Computed values

the aqueous cleavage of the Si-N bond of Si(NHSiH3)(NH2)2-NH2 (a cluster model of silicon nitride) by H3PO4, 3 further explicit waters, etchant at 1 mol/L, associative path by ωB97M-V/SMD//B3LYP-D4 (remark: this method missed its lab check) -> electronic energy of the fourth intermediate relative to the separated reactants (adduct) -144.2 kJ/mol, electronic energy of the fifth intermediate relative to the separated reactants (adduct) -203.3 kJ/mol